Computed values

Q: What does r2SCAN+rVV10 give for the etch step *GaF + HF(g) → *GaF-F + H (on 1 O), where F is shared with In (HF splitting its H-F bond; once the site has reacted with 1 HF) on bare a-InGaZnO4 (at a site with one Ga that starts bonded to O at 1.87, O at 1.89, O at 1.90, O at 1.94 and F at 2.20 Å, 1.16 nm² cell) (remark: not checked against measurements; one patch of a glass that a learned potential made; the reference surface relaxed to a lower form)?
A: The ΔE_ads prior to reaction (< 0 when bound) is -0.65 eV.

Q: What does HSE06-D3(BJ)//r2SCAN+rVV10 give for the ligand transfer Cl* + H(Me2amd) → Me2amd* + HCl (Me2amd = N,N'-dimethylacetamidinate), which hands Me2amd to a top La atom (originally bonded to 8 Cl) on LaCl3(10-10) (1.96 nm² cell) (remark: not checked against measurements)?
A: The ΔE_ads before reaction (negative if bound) is -1.51 eV, the energy of reaction between the separated reactants and the separated products is 0.52 eV, the energy of the adsorbed products relative to the separated reactants, before desorption is 0.28 eV and the desorption energy of the product molecule is 0.24 eV.

Task: estimate the RPBE//r2SCAN+rVV10 result for the ligand transfer F* + Al(C2H5)3 → C2H5* + AlF(C2H5)2, which hands C2H5 to a top Ga atom (originally bonded to 5 F) on GaF3(01-12) surface at its five-coordinated site (2.01 nm² cell) (remark: not checked against measurements).
Answer: ΔE_ads before reaction (negative if bound) -1.15 eV, energy of reaction between the separated reactants and the separated products -0.46 eV, energy of the adsorbed products relative to the separated reactants, before desorption -0.59 eV, desorption energy of the product molecule 0.13 eV and net reaction energy including product desorption, relative to the separated reactants, for the lowest-energy surface form found -0.41 eV

Task: estimate the HSE06-D3(BJ)//r2SCAN+rVV10 result for the reaction GeH3SiH3(g) + H* → GeH3* + SiH4(g) (exchange with a surface group; the molecule's Ge atom gives one of its own H atoms to the leaving group, and takes the surface's) at a surface Ge atom on H-terminated Ge(001)-(2×1) (2.56 nm² cell) (remark: not checked against measurements).
Answer: adsorption energy of the reactant before it reacts (negative values mean binding) -0.57 eV, E(separated products) − E(separated reactants) -0.49 eV, E(adsorbed products) − E(separated reactants), before desorption -0.82 eV and desorption energy E_des (gaseous product) 0.33 eV